Simulation summary

(110) B2 NiAl surface, 8.1 Å slab by PBE => density of states within about 0.2 eV of the Fermi level 0.492 states/eV per atom